Formula & Symmetry & System & Method & Remark & Result \\
\hline
extra W atom in organosilicate glass (SiCOH) whose bridges are one-quarter CH$_{2}$ & - & E$_{F}$ = E$_{g}$/2 above the VBM & DD-PBE0 on r2SCAN geometries & not checked against measurements; the glass is a bond-switching model; no lower charge was tried; this method may prefer other sites & equilibrium charge state 0.00 e \\
single Ag interstitial in H-free a-SiOC containing 9% C & - & E$_{F}$ = E$_{g}$/2 above the VBM & HSE06 on r2SCAN geometries & not checked against measurements; the glass is a bond-switching model & equilibrium charge state 1 e \\
an extra Al atom in amorphous Ge2As3Se5 & - & Fermi level at mid-gap & DD-PBE0 on r2SCAN geometries & not checked against measurements; a learned potential made the glass; the guest binds to a flaw of the glass in some cells & equilibrium charge state 1 e \\
GaSb & F-43m & O on Sb's site at the Ga core of the 30° Shockley partial, Burgers vector 1/6⟨112⟩, line along ⟨110⟩, glide plane (111), core structure: glide set, with its core atoms paired along the line, one defect per 17.3 Å of line & HSE06 on r2SCAN geometries & not checked against measurements; an electronic state is unsure & lowest-formation-energy charge state in the dislocation core, E$_{F}$ at midgap 1 e; most stable charge state in the bulk with the Fermi level at mid-gap -1 e; (+1/-1) transition level above the bulk valence band maximum for the defect in bulk material 0.39 eV \\
cubic silicon (Si) & Fd-3m & interstitial Ca at the 30° Shockley partial, Burgers vector 1/6⟨112⟩, line along ⟨110⟩, glide plane (111), core structure: glide set, with its core atoms paired along the line, one defect per 15.4 Å of line & HSE06 on r2SCAN geometries & not checked against measurements & lowest-formation-energy charge state in the dislocation core, E$_{F}$ at midgap 2 e; most stable charge state in the bulk with the Fermi level at mid-gap 2 e; (+2/+1) transition level above the bulk valence band maximum for the defect in bulk material 0.92 eV \\
interstitial Co in a-SiOₓ with stoichiometry parameter x = 1.5 & - & E$_{F}$ = E$_{g}$/2 above the VBM & r2SCAN+rVV10 on r2SCAN geometries & not checked against measurements; the glass is a bond-switching model; no lower charge was tried & equilibrium charge state 0.00 e \\
Nb-atom interstitial in amorphous SiCN:H film material with hydrogen concentration of 39 at.% & - & E$_{F}$ = E$_{g}$/2 above the VBM & r2SCAN meta-GGA & not checked against measurements; the glass is a bond-switching model; no lower charge was tried & equilibrium charge state 0.00 e \\
interstitially incorporated In in amorphous CaMgSi$_{2}$O$_{6}$ & - & E$_{F}$ = E$_{g}$/2 above the VBM & HSE06 on r2SCAN geometries & not checked against measurements; a learned potential made the glass & equilibrium charge state 1 e \\
an extra Mg atom in amorphous Nb2O5 & - & Fermi level at mid-gap & HSE06 on r2SCAN geometries & not checked against measurements; a learned potential made the glass & equilibrium charge state 2 e \\
AlN & P63mc & P on N's site at the threading edge (a-type) dislocation, Burgers vector 1/3⟨11-20⟩, line along [0001], glide plane (1-100), core structure: 4 ring, one defect per 10.0 Å of line & HSE06 on r2SCAN geometries & not checked against measurements & lowest-formation-energy charge state in the dislocation core, E$_{F}$ at midgap 0.00 e; most stable charge state in the bulk with the Fermi level at mid-gap 0.00 e; ε(+2/0) − E$_{VBM}$,bulk at the core 1.74 eV; (+2/+1) transition level above the bulk valence band maximum for the defect in bulk material 0.08 eV; (+1/0) transition level above the bulk valence band maximum for the defect in bulk material 0.91 eV \\
Ag-atom interstitial in amorphous SiCN:H film material with hydrogen concentration of 21 at.% & - & E$_{F}$ = E$_{g}$/2 above the VBM & r2SCAN+rVV10 on r2SCAN geometries & not checked against measurements; the glass is a bond-switching model; no lower charge was tried; the guest binds to a flaw of the glass in some cells & equilibrium charge state -1 e \\
GaAs & F-43m & Fe on Ga's site at the Ga core of the perfect 60° dislocation, Burgers vector 1/2⟨110⟩, line along ⟨110⟩, glide plane (111), core structure: glide set, with a 5/7 ring and a single period, one defect per 16.0 Å of line & HSE06 on r2SCAN geometries & not checked against measurements & lowest-formation-energy charge state in the dislocation core, E$_{F}$ at midgap -1 e; most stable charge state in the bulk with the Fermi level at mid-gap -1 e; (0/-1) transition level above the bulk valence band maximum for the defect in bulk material 0.36 eV \\